The band of the symmetric Sn-C stretch of CH3 bonded to Sn (one mode per cell) at the reacting site after the step O-SnMe3* + H2O → O-SnMe2(OH)* + CH4 (earlier: SnMe4 binds at O-H and loses Me as CH4) on amorphous InGaZnO4 with 6.9 OH per nm² (1.2 nm² cell) was studied in r2SCAN+rVV10 (remark: such values missed their lab check in r2SCAN+rVV10; one small patch, and a learned potential made the glass; the product may have lower forms), where its wave number (harmonic) equals 515 cm^-1 and its vibrational wavenumber in the harmonic approximation with hydrogen exchanged for deuterium equals 470 cm^-1.
The complex formed by a substitutional aluminum dopant and a substitutional nitrogen dopant in diamond-cubic germanium in Fd-3m (at the measured lattice, charge -2, Cs symmetry, local vibrational mode: the highest of 5, shared by the defect's N and Al) was studied in r²SCAN (remark: the cell may be too small), where its wave number within the harmonic approximation equals 662 cm^-1, its harmonic vibrational frequency (64-site supercell, single k-point) equals 678 cm^-1 and its harmonic vibrational frequency with the defect's ¹⁴N replaced by ¹⁵N equals 645 cm^-1.